When GaAl₂Sb₃ in #36 is calculated with HSE06, the calculated band gap is 1.22 eV. When RbKAuAs in #11 is calculated with optB88-vdW (remark: without LO-TO splitting), the highest zone-center phonon frequency is 200 cm⁻¹. When BaCuAs in P-6m2 is calculated with r²SCAN, the volume is 25.0 Å³ per atom. When Ti2W2Ru in I4/mmm is calculated with mBEEF, the density of states within about 0.2 eV of the Fermi level is 0.534 states/eV per atom. When Zr₂As in #139 (at 16 GPa) is calculated with SOGGA11, the density of states within about 0.2 eV of the Fermi level is 0.508 states/eV per atom. We ran r²SCAN on L12 Ni₃In and found that its volume is 12.6 Å³ per atom. When MgCdZn₂O₄ in #111 is calculated with PBEsol, the elastic Debye temperature is 353.4 K. We ran HISS on Mg₄MnSe₂Te₃ in #44 (remark: not the ground state) and found that its largest spin moment on one atom is 4.702 μB.